Formula	Symmetry	System	Functional	Remark	Result
CoPdNi3	R3m, no. 160	-	PBEsol	without LO-TO splitting	highest phonon wavenumber at q = 0 (without LO–TO splitting) 297 cm^-1
Li2CdSb	Fm-3m	(110) surface, 9.5 Å film	LDA	-	surface formation energy 0.69 J m⁻²
ZrTi4	I4/m, no. 87	-	MS-B86bl	-	density of states within about 0.2 eV of the Fermi energy 1.410 states/eV per atom
MoIr2Co	Cmcm, no. 63	neutral cobalt vacancy, 32-atom cell, from the pure elements	BEEF-vdW	doubtful: it includes the strain energy of another functional's geometry	E_f 1.89 eV
In2AlAs3	C222_1, no. 20	(110) surface plane, 11.3 Å film	HSE06	-	calculated VBM–CBM gap 1.39 eV
Cd5HgS6	P2, no. 3	sulfur-site chlorine (next to 4 Cd), 1 in 12	SG4	-	substitution energy E_sub 0.42 eV
La2InGe	Amm2, no. 38	(010) surface plane, 6.9 Å film	r2SCAN	doubtful: the cell's symmetry or starting geometry may have kept it from a lower structure	WF 3.24 eV
TaMoFe4	-	(10-10) slab, about 8 Å thick	r2SCAN	doubtful	WF 4.41 eV
La2Ag4ZnAl3	C222, no. 21	aluminum-site silicon (4-fold site), 1 in 9	PBEsol	-	density of states within about 0.4 eV of the Fermi energy 0.627 states/eV per atom
ZrCoGe	Pnma, no. 62	(010) surface plane, 7.8 Å film	r2SCAN+rVV10	-	density of states within about 0.2 eV of the Fermi energy 0.768 states/eV per atom
Ag6Al	C2/m	(001) surface, 12.6 Å film	r2SCAN	-	WF 4.04 eV
La4SbTe2Se	P2/m, no. 10	-	LDA	-	density of states within about 0.4 eV of the Fermi energy 0.609 states/eV per atom
TiRuRhIn	F-43m	-	HSE06	-	density of states within about 0.4 eV of the Fermi energy 0.130 states/eV per atom
In3AsSb2	P1, no. 1	neutral indium vacancy (next to 1 As, 2 In and 3 Sb), 36-atom cell, from the pure elements	PBEsol	doubtful	E_f 0.37 eV
La2AgAs	Cmcm, no. 63	(001) surface plane, 8.8 Å film	PBEsol	-	surface formation energy 0.60 J m⁻²
RuIr2Co2	-	(0001) slab, about 10 Å thick (on the ordered crystal's own axes), with Ag for the outermost Ir	LDA	-	density of states within about 0.2 eV of the Fermi energy 1.049 states/eV per atom; spin polarization near EF -29.54 %; maximum local spin moment 1.076 Bohr magnetons
CmPd3	Pm-3m, no. 221	(111) surface plane, 7.1 Å film	HSE06	not the ground state	calculated VBM–CBM gap 0.00 eV
Zr2Ti2N3	C2/m, no. 12	(001) surface plane, 10.2 Å film	HSE06	doubtful: it includes the strain energy of another functional's geometry	surface formation energy 2.09 J m⁻²
Ti6CSb2	Fm-3m	(101) surface, 14.3 Å film	PBEsol	-	surface formation energy 1.52 J m⁻²
TaW2Mo	-	(010) slab, about 11 Å thick (on the ordered crystal's own axes), with Nb for the outermost Mo	PBEsol	-	calculated VBM–CBM gap 0.00 eV
KCa2BiO5	Immm, no. 71	-	r2SCAN	-	me* 0.59 mₑ
Ti3VTe8	R-3m	neutral Ti vacancy, 24-atom cell, from the pure elements	r2SCAN+D3(BJ)	-	E_f 3.77 eV
Pd2ZnIn2	-	(100) film, about 10 Å thick (on the ordered crystal's own axes), with Tl for the outermost In	HSE06	-	WF 4.33 eV
Pt5In	C2/m, no. 12	(100) surface plane, 9.2 Å film	r2SCAN	-	calculated VBM–CBM gap 0.00 eV